Computed values

Within DFT-LDA, C6H5NO3 (space group P2_1/m, #11) (1 GPa) is found to have a conduction-band effective mass of 2.14 mₑ.
GaAl6ScN8 (space group P3m1, #156) was studied in DFT-LDA, where its conduction-band effective mass equals 0.94 mₑ.
Within DFT (PBEsol), BiLuC3N6 (space group R3, #146) ((0001) plane strained biaxially by -1%) is found to have a conduction-band effective mass of 1.15 mₑ.
MgPb4S3Se2 (space group I4mm, #107) (shear strain of +1.5% between the [100] and [001] directions) was studied in r2SCAN meta-GGA (remark: doubtful: the cells may differ in a second way, such as a distortion that only some of them made, so their differences needn't come from the stated change), where its conduction-band effective mass equals 0.36 mₑ.
GaScYN3 (space group Imm2, #44) (10 GPa) was studied in DFT (PBEsol), where its conduction-band effective mass equals 0.32 mₑ.
Within r2SCAN meta-GGA, NaLa2TaO6 (space group P21/c) (+1.5% shear strain between [010] and [001]) (remark: doubtful) is found to have a conduction-band effective mass of 2.46 mₑ.
Within DFT (PBEsol), CdCaC2O6 (space group R-3, #148) is found to have a conduction-band effective mass of 0.85 mₑ.
Within r2SCAN meta-GGA, HgMg4S5 (space group I-4) (+4.5% uniaxial strain along [110], other dimensions held) is found to have a conduction-band effective mass of 0.31 mₑ.
C7H5Br2NO2 (space group P-1, #2) was studied in r²SCAN+rVV10 (remark: doubtful), where its conduction-band effective mass equals 5.29 mₑ.
MgPb3S4 (space group P4/mmm, #123) ((001) plane strained biaxially by +2%) was studied in r2SCAN meta-GGA, where its conduction-band effective mass equals 0.19 mₑ.
TiHfCd2O6 (space group R3, #146) (uniaxial ε_[0001] = +3%, ε⊥ = 0) was studied in DFT (PBEsol), where its conduction-band effective mass equals 0.66 mₑ.
Within r2SCAN meta-GGA, Zr2Hf2S7Se (space group P3m1, #156) (uniaxial ε_[0001] = +2%, ε⊥ = 0) is found to have a conduction-band effective mass of 0.68 mₑ.
Within DFT (PBEsol), VSe (space group Cmcm, #63) (remark: doubtful: the gap is so narrow that the bands may be inverted) is found to have a conduction-band effective mass of 0.28 mₑ.
Cu2SrO2 (space group I4_1/amd, #141) (+1.5% strain applied along the [110] axis) was studied in DFT-LDA (remark: doubtful: the differences between the cells may be largely numerical noise or rounding), where its conduction-band effective mass equals 1.18 mₑ.
C3H20N4Se10 (space group Fmm2) was studied in rVV10, where its conduction-band effective mass equals 0.99 mₑ.
Within r2SCAN meta-GGA, wakefieldite (VYO4) ((100) plane strained biaxially by -1%) is found to have a conduction-band effective mass of 1.17 mₑ.
Within DFT (PBEsol), MnSe (space group R-3m, #166) (remark: doubtful) is found to have a conduction-band effective mass of 0.71 mₑ.
In experiments on unstrained In2O3 (Ia-3), the electron mass is 0.3 m_e (crystalline). corundum-type In2O3 (space group R-3c, #167) (shear strain of +1.5% between the [0001] and [1-100] directions) was studied in DFT (PBEsol) (remark: doubtful: the differences between the cells may be largely numerical noise or rounding), where its conduction-band effective mass equals 0.15 mₑ.
C6H18Cl4P2Si (space group P2_1/c, #14) (0.5 GPa) was studied in PBEsol+D3 (remark: doubtful), where its conduction-band effective mass equals 2.02 mₑ.
Within DFT (PBEsol), Ti2SiGeO8 (space group I-4m2, #119) (lattice parameters set to Zr2SiGeO8 values) (remark: doubtful) is found to have a conduction-band effective mass of 4.18 mₑ.
Within TPSS, SrAgTeBr (space group P4/nmm) is found to have a conduction-band effective mass of 0.19 mₑ.
Within MS2, high-temperature hexagonal Al2BaO4 (-1.2% strain applied along the [0001] axis) is found to have a conduction-band effective mass of 0.45 mₑ.
Within HSE06+D3, SiCl4 (space group I-43m, #217) (1.5 GPa) is found to have a conduction-band effective mass of 0.65 mₑ.
Within HSE06 hybrid DFT, Lu5GdN6 (space group C2/m, #12) (remark: doubtful) is found to have a conduction-band effective mass of 0.17 mₑ.